When rhombohedral Sb in R-3m (+3% biaxial strain in the (10-10) plane, other dimensions held) is calculated with HSE06 hybrid DFT, the average DOS within approximately ±0.2 eV of the Fermi level is 0.046 states/eV per atom, the E(ε) − E(0) is 14.13 meV per atom and the average in-plane stress (tensile positive) is 2.270 GPa.